First-principles data

We ran r2SCAN + T-matrix and Boltzmann transport on an Al interstitial defect (Al(i)) in cubic diamond (C) (q = +2, S = 1/2, n_def = 1 × 10²⁰ cm⁻³, no scattering by free electrons or holes) (remark: this method missed its lab check on dopants that give free carriers; leaves out scattering by the defect's spin or reorientation) and found that its average defect scattering rate of 4 THz phonons from the force-constant difference alone is 0.71 ns⁻¹, its average defect scattering rate of 6 THz phonons from the force-constant difference alone is 4.2 ns⁻¹, its average defect scattering rate of 8 THz phonons from the force-constant difference alone is 16 ns⁻¹, its average defect scattering rate of 12 THz phonons from the force-constant difference alone is 120 ns⁻¹, its average defect scattering rate of 16 THz phonons from the force-constant difference alone is 220 ns⁻¹ and its average defect scattering rate of 24 THz phonons from the force-constant difference alone is 220 ns⁻¹.
We ran GGA-PBEsol on the polar Pca2₁ phase of Hf0.5Zr0.5O2 with 3.12 cat.% Mg and compensating vacancies on 1.56% of O sites (ε = 0% (biaxial), (001) film, Zr16Hf15MgO63 SQS supercell, uniform P reversal along the tetragonal-mediated path) (remark: the same calculation in r2SCAN+rVV10 missed its lab check; real films switch at far lower fields) and found that its intrinsic coercive field from max. dE/dP along the path, forward switching is 11.0 MV/cm and its homogeneous-switching coercive field from the path's steepest slope, backward is 10.1 MV/cm.
We ran r2SCAN+rVV10 on the etch step *Mg + *OH + HBr(g) → *Mg-Br + H2O(g) (HBr turning OH into H2O) on hydroxylated MgO(111), with 13.1 bridging OH per nm² (0.91 nm² supercell) and found that its post-reaction outward dipole of the simulation cell minus that of the pre-reaction surface (any gas-phase product excluded) is -0.70 e Å.
We ran LAK ΔSCF on r2SCAN geometries on an O atom (neighbours Ga at 1.80 Å (which has 4 O), Zn at 1.93 Å (5 O), In at 2.10 Å (6 O)) in amorphous InGaZnO4 generated with a cooling rate of 270 K/ps (quenched structure 2, no defects) (remark: not checked against measurements; a learned potential made the glass) and found that its oxygen 1s core-level binding energy minus its mean value in the film without defects is -0.48 eV.
When HfCl4 adsorbed on a full inhibitor layer of pyridine (bound by pyridine + H* → C5H6N*; 1.4 per nm²), less one molecule per cell, on a-TiO2 with a surface OH coverage of 4.1 per nm² (1.46 nm² surface unit cell) is calculated with rev-vdW-DF2//r2SCAN+rVV10 (remark: not checked against measurements; one patch of a glass that a learned potential made), the molecular E_ads, negative for exothermic adsorption is -2.05 eV.
We ran HSE06 on r2SCAN geometries on rhombohedral InGaZnO4 (R3m) with Sb substituting for 11.1% of the Zn (1.4×10²¹ dopants per cm³) (layered Ga/Zn ordering, periodically repeated neutral impurities, r2SCAN lattice of the pure host crystal, spin-orbit coupling not included) (remark: not checked against measurements) and found that its M_rms·V_cell for dopant scattering of electrons (q = 0.73 Å⁻¹, states 1.51 eV from Ec) is 160 eV Å³.
When the (111) γ-surface point halfway along 1/6[11-2] in a random fcc Cu0.5Au0.5 alloy (neglecting segregation) is calculated with RPBE on r2SCAN geometries (remark: not checked against measurements), the generalised stacking-fault energy (GSFE) is 97.7 mJ/m².
When the gas-phase reaction SeH(OMe) → SeH + OMe is calculated with a collision-limit estimate on ωB97M(2)//PBE0-D3(BJ) (remark: not checked against measurements), the upper bound on log10(k∞/s⁻¹) at 200 °C is -6.8, the upper bound on log10(k∞/s⁻¹) at 300 °C is -2.7 and the upper bound on log10(k∞/s⁻¹) at 400 °C is 0.2.
We ran r2SCAN+rVV10 on adsorption structure of HBr on bare, non-hydroxylated β-Si3N4(0001) (molecularly adsorbed at 0.67 per nm²) (remark: not checked against measurements; the surface is metastable, as it has a lower form; at best metastable, as a reacted form is lower in r2SCAN+rVV10) and found that its E_ads (negative for stable adsorption) is -0.87 eV.
When InCl3 on bare wurtzite-structured ZnO(10-10) (molecularly adsorbed at 0.75 per nm²) is calculated with r2SCAN+rVV10, the distortion energy of the surface on adsorption is 1.47 eV, the adsorbate preparation energy is 1.18 eV, the interaction energy of the strained adsorbate and surface in the distortion/interaction analysis is -6.27 eV, the nonlocal dispersion component of E_ads is -0.51 eV, the change in zero-point energy upon adsorption is 0.04 eV and the maximum harmonic frequency of the adsorbate is 302 cm⁻¹.
When clean p(2×2) Ge(100) with tilted (buckled) surface dimers and adsorbed CHF3 (molecularly adsorbed at 0.78 per nm²) is calculated with ωB97M-V//r2SCAN+rVV10 (remark: the same calculation in r2SCAN+rVV10 missed its lab check), the E_ads (negative for stable adsorption) is -0.30 eV.
When a free pair of neutral tin atoms (lowest-lying state found, measured from the free-atom dissociation limit) is calculated with scalar-relativistic MP2 (remark: not checked against measurements), the V(r = 0.9 Å) is 455.4 eV, the V(r = 1 Å) is 288.3 eV, the V(r = 1.1 Å) is 182.0 eV, the V(r = 1.2 Å) is 115.3 eV, the V(r = 1.3 Å) is 73.52 eV and the V(r = 1.4 Å) is 47.12 eV.
When the Mo vacancy on bcc Mo(321) (in a larger cell of 144 sites, ideal cut) is calculated with RPBE (remark: the same calculation in r2SCAN missed its lab check on pure metals' adatoms; a lower path may exist), the energy barrier to migration at right angles to [-111] is 2.41 eV.
We ran PBE0-D3(BJ)//ωB97X-D3(BJ) on the gas-phase dissociative ionization e⁻ + TiOBr2 → TiBr2 + O⁺ + 2 e⁻ (remark: not checked against measurements) and found that its reaction threshold energy from thermochemistry at 0 K is 20.10 eV.
We ran PBE0-D3(BJ) on the gas-phase reaction NbI3 → NbI2 + I and found that its initial-state Nb-I bond length for the ligand that is lost is 2.630 Å, its total Mayer-Wiberg bond order to the leaving ligand is 1.09, its relaxed force constant of the breaking bond is 160 N/m, its atoms-in-molecules (AIM) charge on the leaving ligand in the reactant is -0.47 e and its De (frozen fragment geometries) is 327 kJ/mol.
When an O atom (bonded to 1 In, 2 Ga and 1 Zn; 2.69 Å from the defect) at interstitial H (charge -1; as H on metal; nearest metals Zn at 1.6 Å, Ga at 1.8 Å, Ga at 2.7 Å, Ga at 3.4 Å and Ga at 3.4 Å) in a-InGaZnO (In:Ga:Zn = 1:4:1) is calculated with r²SCAN (remark: such values missed their lab check; a learned potential made the glass; usually not the lowest form at this charge; the sign means little, as η is near 1), the ¹⁷O quadrupolar coupling constant C_Q is 4.21 MHz and the ηQ is 0.93.
We ran r2SCAN on HSE06 geometries on an oxygen divacancy (VO–VO) in hexagonal La2O3 (charge +1, spin 1/2, on the O site with 6 La at a mean 2.73 Å and the O site with 4 La at a mean 2.39 Å, about Cs symmetry, nucleus: La with 6 O at 2.33 to 2.76 Å, 3.75 Å from the atom with the most spin) (remark: hardly checked against measurements for such a metal; the orbital term is left out, and may be large; the isotropic part lacks core polarization) and found that its A_iso(¹³⁹La) is -142 MHz and its anisotropic HF constant b of ¹³⁹La (defined by A∥ = a + 2b) is -13.2 MHz.
When the B–Mg pair (neutral atoms, isolated) (lowest-lying state found, measured from the free-atom dissociation limit) is calculated with scalar-relativistic Hartree-Fock (remark: not checked against measurements), the V(r = 2.2 Å) is -0.342 eV.
We ran LAK on r2SCAN geometries on an O atom (bonded to 2 Ga and 1 Zn; 2.64 Å from the defect) at an O vacancy holding one H (charge +1; as H on metal; the missing O was bonded to 3 Ga; nearest metals Ga at 1.9 Å, Ga at 2.4 Å, Ga at 2.6 Å, Ga at 3.0 Å and Zn at 3.3 Å) in amorphous Ga-Zn-O with Ga:Zn = 2:1 (remark: such values missed their lab check; a learned potential made the glass; includes a lasting rearrangement of the glass) and found that its ¹⁷O quadrupolar coupling constant C_Q is 4.53 MHz.
We ran r2SCAN-D4//ωB97X-D3(BJ) on gaseous MgMeCl (name: chloro(methyl)magnesium) (remark: not checked against measurements) and found that its vertical ionisation energy (VIE) is 9.66 eV, its first adiabatic ionization energy is 9.03 eV, its EA_ad is 0.62 eV and its vertical detachment energy (VDE) of the anion is 1.18 eV.
We ran rev-vdW-DF2 on an ordered monolayer of the alkene C4H8 (Si-H* + R-CH=CH2 → Si-CH2CH2R*, R = ethyl) on Si(100)-(2×1), with one H on each dimer atom (3.38 molecules per nm², 2 per cell) (remark: this kind of calculation missed its lab check; such changes were mostly too negative) and found that its work function change upon coating (vacuum level shift, no band bending) is -0.69 eV.
We ran RPBE//rev-vdW-DF2 on the cyclo-CH(Si)CHCHCHCH adsorption structure on NiSi(111) with Ni/Si surface termination (remark: the same calculation in rev-vdW-DF2 missed its lab check) and found that its formation energy referenced to gas-phase SiH4, CH4 and H2 is 5.99 eV.
We ran GGA-PBEsol on Hf0.5Zr0.5O2 in the tetragonal P42/nmc structure with Gd replacing 12.5% of the cations, charge-balanced by vacancies on 3.12% of the O sites (film constrained in plane to the (111) net of the polar phase, biaxially strained by -2%, own lowest-energy orientation, alloy modeled by one Hf14Zr14Gd4O62 SQS) (remark: not checked against measurements; the tetragonal cell is distorted, and is tetragonal only on average; nearer to cubic than to tetragonal) and found that its minimum pseudocubic lattice parameter is 5.090 Å, its bpc (apc ≤ bpc ≤ cpc) is 5.112 Å and its length of the longest pseudocubic cell edge is 5.124 Å.
When the band of the Mo-F stretch of F bonded to Mo (mixed with the bend of OH bonded to two Al; the lower in wavenumber of 2 such; one mode per cell) at the reacting site after the step O-H* + MoF6 → O-MoF5* + HF on hydroxylated α-Al2O3(0001), with 15.3 bridging OH per nm² (1.4 nm² cell) is calculated with r2SCAN+rVV10 (remark: the product may have lower forms; less sure, as it couples to atoms that were held), the contrib. of named motion to band is 65 %.
When loss of CF3⁺ from gaseous In(CF3)2⁺ to leave neutral In(CF3) is calculated with ωB97M-V//ωB97X-D3(BJ) (remark: not checked against measurements), the 0 K dissociation energy is 2.19 eV.
We ran B2GP-PLYP-D3(BJ)//ωB97X-D3(BJ) on gaseous Hf(OMe)2 (name: dimethoxohafnium) (remark: not checked against measurements) and found that its vertical ionisation energy (VIE) is 6.60 eV, its first adiabatic ionization energy is 6.15 eV, its EA_ad is 0.10 eV and its vertical detachment energy (VDE) of the anion is 0.29 eV.
We ran r2SCAN+rVV10 on pentakis(dimethylamido)tantalum adsorbed on a-SiO2 with a surface OH coverage of 4.1 per nm² (1.45 nm² surface unit cell) (remark: one patch of a glass that a learned potential made; the slab has a lower form) and found that its μ_cell(after adsorption) − μ_cell(before adsorption), positive for the positive end outward is 0.75 e Å, its zero-point energy correction to the adsorption energy is 0.04 eV and its harmonic adsorption entropy at 250 °C and 1 bar is -228 J/(mol K).
When MoCl5 adsorbed on a full inhibitor layer of butyltrihydroxysilane (bound by Si(nBu)(OH)3 → SiC4H11O3* + ½ H2; 5.6 per nm²) on bare TiN(100) (1.78 nm² cell) is calculated with transition-state theory on r2SCAN+rVV10 (remark: not checked against measurements; the adsorbed precursor is ionized, so this holds only at about one per cell; with estimated vibrations), the activation energy for molecular desorption from the Arrhenius equation at 400 °C is 0.80 eV, the log10 of the prefactor of molecular desorption in s⁻¹ at 400 °C is 16.8, the log10[k_des,mol (s⁻¹)] at 250 °C is 9.1, the log10[k_des,mol (s⁻¹)] at 400 °C is 10.8 and the log10[k_des,mol (s⁻¹)] at 550 °C is 11.9.
When N occupying the oxygen site in amorphous 1:1:4 In-Ga-Zn oxide (mean across sites) is calculated with HSE (remark: a learned potential made the glass; not checked against measurements, and a related check on crystals missed; the sites that gave a value needn't be typical), the reaction energy ΔE for V_O (charge 0) + ½N2 → filled site (charge -1) with EF at the conduction band minimum (negative if favourable) is 0.39 eV and the reaction energy ΔE for V_O (charge +2) + ½N2 → filled site (charge -1) with EF at the conduction band minimum (negative if favourable) is -0.07 eV.
We ran r2SCAN+rVV10 on one Ag atom on unsupported monolayer hexagonal BN containing a Stone-Wales defect (where the adatom comes to rest after approaching the upper face) (remark: this method missed its lab check; the atom heals the defect) and found that its h above the central plane of the sheet is 2.72 Å.
We ran HSE on a Pt-on-Ge substitution (PtGe) in GeSi3 (P-4m2, tetragonal) (ordered alloy) and found that its nearest-neighbour distance dNN of Pt (neighbour: Si), charge +1 is 2.35 Å, its magnitude of the Pt displacement from its lattice site for defect charge +1 is 0.04 Å, its nearest-neighbour distance dNN of Pt (neighbour: Si), charge 0 is 2.34 Å, its magnitude of the Pt displacement from its lattice site for defect charge 0 is 0.03 Å, its nearest-neighbour distance dNN of Pt (neighbour: Si), charge -1 is 2.32 Å and its magnitude of the Pt displacement from its lattice site for defect charge -1 is 0.04 Å.
When Rh-on-Rh(111) thermal ALD (pulse order: Rh(Me-amd)(CO)2, O3, H2) (doses: 10 Pa for 2 s then 100 Pa for 10 s then 100 Pa for 10 s, with 5 s purges, Me-amd: N,N'-dimethylacetamidinate) is calculated with a mean-field microkinetic model on RPBE//rev-vdW-DF2 (worse than guessing on published processes) (remark: this model missed its lab check; depends on steps whose barriers are unknown; the model has no sink for the precursor's carbon, so any that stays limits growth; the window has gaps), the minimum ALD-window substrate temperature (50–400 °C scanned) is 50 °C.